Simulation summary

α-cristobalite SiO2(101) terminated by 4.9 non-geminal single silanol groups per nm², reaction O-TaCl4* + AlEt3 → O-TaEtCl3* + AlEt2Cl (ligand swap with a co-reactant; following O-H* + TaCl5 → O-TaCl4* + HCl; the grafted Ta is bonded to one O and one OH of the surface), surface supercell of 1.63 nm² by HSE06-D3(BJ)//r2SCAN+rVV10 with a ωB97M-V cluster correction (remark: not checked against measurements) → E(separated products) − E(separated reactants) -0.39 eV, pre-desorption reaction energy, from separated reactants to adsorbed products -1.87 eV, energy cost of desorbing the gaseous product from the surface 1.48 eV
amorphous InGaZnO_x (In/Ga/Zn molar ratio 1/2/1), O atom (neighbours Ga at 1.80 Å (which has 4 O), Ga at 1.89 Å (5 O), Ga at 1.97 Å (5 O)), non-defective cell, melt-quench realization 8, spectrum broadened by 1 eV, photon energies calibrated using the experimental ZnO peak by r2SCAN with half a core hole (remark: not checked against measurements; a learned potential made the glass) → O K-edge absorption intensity at the top of peak 1 of 3 (as a cross section) 1.05 Mb, oxygen K-edge photoabsorption cross section at peak 2 of 3 0.92 Mb, O K-edge XAS peak height (absolute cross section, 3rd of 3 peaks) 0.64 Mb
decomposition of surface-bound SiI3N(CH3)2 to surface-bound N(CH3)2 and SiI3 on silicon-terminated Mo5Si3(110) by RPBE//rev-vdW-DF2 (remark: the path may rise further; only an estimate, as no saddle converged) → TS energy vs. gas-phase reactant 0.41 eV
non-crystalline HfO2 on top of a single WSe2 monolayer, O atom (bonded to 3 Hf at 1.96 to 2.24 Å; 1.9 Å from the defect's centre; 3.8 Å into the amorphous HfO2 from the interface) at an O vacancy (charge +2; 4.2 Å into the amorphous HfO2 from the interface) in a stack by HSE06 ΔSCF on HSE06+D3(BJ) geometries (remark: atoms' shifts narrowly missed their lab check; one small model of the interface; atoms move off their sites) → O 1s CLS vs. the same atom with the defect absent 0.89 eV
wurtzite AlN co-doped with 12.5% Mg and 12.5% Hf on the cation sublattice, with the dopants forming complete columns along the c axis, σ = 0, Al36Mg6Hf6N48 cell, uniform +P → layered hexagonal → −P switching by DFT-PBEsol (remark: the same calculation in r2SCAN+rVV10 missed its lab check; real films switch at far lower fields) → intrinsic coercive field from the maximum slope of the switching path, forward 17.7 MV/cm, backward intrinsic coercive field (maximum-slope estimate from the switching path) 17.0 MV/cm
clean Re(0001) slab, etch step CH3F(g) → CH3 (on 3 Re) + F (on 3 Re) (CH3F breaking its C-F bond), cell area 1.05 nm² by r2SCAN+rVV10 → QTAIM charge of the reacting C atom in the transition state 0.08 e, QTAIM charge of the reacting F atom in the transition state -0.66 e
HfSSe on GaSe with the Se plane at the interface (Se-Hf-S upward), AbbA CaB stacking, anion positions in capital letters, lowest plane first, strained to remove the lattice mismatch by DFT (LDA) (remark: not checked against measurements) → ΔE relative to the AbbA BcA configuration 18.07 meV per unit cell, vertical distance between the nearest atomic planes of adjacent layers 3.082 angstrom, out-of-plane potential difference (top minus bottom, in vacuum) 93.9 mV, in-plane rigid-layer mode frequency 11.3 1/cm, ω_LBM (rigid layers) 26.7 1/cm
Rh(acac)(COD) + SiH2I2 → Rh(COD)I + SiH2IOC(CH3)(CHC(CH3)(O)) (gas phase), acac: acetylacetonate, cod: 1,5-cyclooctadiene by PW6B95-D3(BJ)//ωB97X-D3(BJ) (remark: not checked against measurements) → enthalpy of reaction at 298 K 17.6 kJ/mol